First-principles data

* gamma-Ge₃N₄: MS2 (remark: doubtful: it includes the strain energy of another functional's geometry) energy difference ΔE with respect to the P63/m phase 111.6 meV atom⁻¹
* γ-Si₃N₄ (Fd3̄m): AM05 energy difference ΔE with respect to the P63/m phase 18.62 meV atom⁻¹